With HISS, we obtain for a Si vacancy defect near the (110) Si/SiO₂ interface (site bonded to 1 O + 3 Si, 1.0 Å into Si from interface 1) (remark: one site in one model; shallow levels aren't counted; includes a wider rearrangement of the stack) a thermodynamically stable charge state with the Fermi level at the Si valence band maximum of 1 e and a charge state of lowest formation energy at the Si conduction band minimum of -1 e.

Calculations on a Si DB with two Si and one O nearest neighbours near the interface of Si(001)/SiO₂/HfO₂:Al (in the silicon layer, 0.5 Å away from interface 4 with SiO₂, bottom (001) face) with TASK (remark: one site in one model; shallow levels aren't counted) yield a thermodynamically stable charge state with the Fermi level at the Si valence band maximum of 0.00 e and a charge state of lowest formation energy at the Si conduction band minimum of -1 e.